We ran RPBE at r²SCAN's lattice on Pt_Si–O_i in diamond cubic Si (Fd-3m) (charge 0, Cs symmetry) and found that its ⟨d(O–Si)⟩ (defect O, 2 neighbors, 64-site cell, 1 k-point) is 1.643 Å.